Simulation summary

Formula  Space group  Functional  Remark  Result
rhombohedral Zn3ScAlO6  R3m  DFT (r2SCAN)  signs depend on the cell's orientation  d22 (SHG) 0.10 pm/V
tetragonal Zn2SiO4  I-42m  DFT (r2SCAN)  signs depend on the cell's orientation  d14 (SHG) -0.06 pm/V
hexagonal La3CuSiS7  P63  DFT (r2SCAN)  signs depend on the cell's orientation  d33 (SHG) 0.33 pm/V
monoclinic SrSi7N10  Pc  DFT (r2SCAN)  signs depend on the cell's orientation  d11 (SHG) -0.21 pm/V; d33 (SHG) 0.06 pm/V
rhombohedral Na4SrSi3O9  R32  DFT (r2SCAN)  signs depend on the cell's orientation  d11 (SHG) -0.07 pm/V
tetragonal SrCu2SiS4  I-42m  DFT (r2SCAN)  signs depend on the cell's orientation  d14 (SHG) -0.72 pm/V
monoclinic CaAl2O4  P21  DFT (r2SCAN)  signs depend on the cell's orientation  d23 (SHG) 0.15 pm/V; d22 (SHG) 0.13 pm/V; d16 (SHG) -0.03 pm/V; d14 (SHG) 0.03 pm/V
trigonal MgAl2O4  P3m1  DFT (r2SCAN)  signs depend on the cell's orientation  d33 (SHG) -0.15 pm/V; d22 (SHG) 0.11 pm/V; d31 (SHG) 0.06 pm/V